Calculations on an O atom (bonded to 1 In and 2 Ga; 3.19 Å from the defect) at an O vacancy holding one H (charge -1; as H on metal; the missing O was bonded to 2 In and 1 Zn; nearest metals In at 1.7 Å, In at 2.1 Å, Zn at 2.1 Å, In at 3.4 Å and In at 3.5 Å) in amorphous In-Ga-Zn-O (In:Ga:Zn = 4:2:3) with HSE06 on r²SCAN geometries (remark: such values missed their lab check; a learned potential made the glass; metals trap two of the electrons, and in HSE06 such forms are almost never as stable as charge +1) yield a nuclear quadrupole coupling constant C_Q of ¹⁷O of 5.81 MHz. With LAK on r²SCAN geometries, we obtain for an O atom (bonded to 2 In and 2 Zn at 1.99 to 2.15 Å) in amorphous phase of InGaZnO4 (3 K/ps quench) (pristine, quenched model 7) (remark: such values missed their lab check; a learned potential made the glass) a nuclear quadrupole coupling constant C_Q of ¹⁷O of 2.42 MHz. With HSE06 on r²SCAN geometries, we obtain for an O atom (neighbours Ga at 1.85 Å (which has 4 O), Ga at 1.90 Å (3 O), Ga at 1.90 Å (4 O); 2.47 Å from the defect) at an O vacancy holding one H (charge +1; as H on metal; the missing O was bonded to 3 Ga; nearest metals Ga at 1.8 Å, Ga at 2.0 Å, Ga at 2.3 Å, Ga at 3.3 Å and Zn at 3.4 Å) in non-crystalline Ga-Zn oxide of metal composition Ga:Zn = 2:1 (remark: such values missed their lab check; a learned potential made the glass) a nuclear quadrupole coupling constant C_Q of ¹⁷O of 6.02 MHz and a quadrupolar asymmetry parameter ηQ of 0.13. With LAK on r²SCAN geometries, we obtain for an O atom (bonded to 3 In and 1 Zn; 2.78 Å from the defect) at an O vacancy (charge 0; the missing O was bonded to 4 In; nearest metals In at 1.9 Å, In at 2.1 Å, In at 2.2 Å, In at 2.4 Å and Zn at 3.5 Å) in non-crystalline In-Zn oxide of metal composition In:Zn = 1:1 (remark: such values missed their lab check; a learned potential made the glass; it may ionize in a larger cell) a nuclear quadrupole coupling constant C_Q of ¹⁷O of 2.14 MHz. Calculations on an O atom (bonded to 2 In and 1 Ga; 2.41 Å from the defect) at interstitial H (charge -1; as H on metal; nearest metals Ga at 1.5 Å, In at 2.3 Å, In at 2.9 Å, In at 3.1 Å and In at 3.3 Å) in amorphous In-Ga-Zn-O (In:Ga:Zn = 2:1:1) with HSE06 on r²SCAN geometries (remark: such values missed their lab check; a learned potential made the glass; usually not the lowest form at this charge; includes a lasting rearrangement of the glass) yield a nuclear quadrupole coupling constant C_Q of ¹⁷O of 6.24 MHz. Calculations on an O atom (bonded to 3 In and 1 Zn at 2.13 to 2.25 Å) in amorphous In-Ga-Zn-O (In:Ga:Zn = 2:2:1) (pristine, quenched model 5) with LAK on r²SCAN geometries (remark: such values missed their lab check; a learned potential made the glass) yield a nuclear quadrupole coupling constant C_Q of ¹⁷O of 2.64 MHz. With r²SCAN, we obtain for an O atom (bonded to 2 In and 1 Ga; 2.81 Å from the defect) at an O vacancy (charge 0; the missing O was bonded to 3 In and 1 Ga; nearest metals In at 1.7 Å, Ga at 1.7 Å, In at 2.6 Å, In at 2.8 Å and In at 3.5 Å) in amorphous In-Ga-Zn-O (In:Ga:Zn = 3:1:1) (remark: such values missed their lab check; a learned potential made the glass; the sign means little, as η is near 1) a nuclear quadrupole coupling constant C_Q of ¹⁷O of 4.61 MHz and a quadrupolar asymmetry parameter ηQ of 0.96. With r²SCAN, we obtain for an O atom (bonded to 3 Ga; to 4 Ga without the defect; 3.02 Å from the defect) at an O vacancy (charge +2; the missing O was bonded to 3 Ga; nearest metals Ga at 2.3 Å, Ga at 2.3 Å, Ga at 2.6 Å, Ga at 2.8 Å and Ga at 3.5 Å) in non-crystalline Ga-Zn oxide of metal composition Ga:Zn = 5:1 (remark: such values missed their lab check; a learned potential made the glass) a nuclear quadrupole coupling constant C_Q of ¹⁷O of 3.35 MHz and a quadrupolar asymmetry parameter ηQ of 0.58.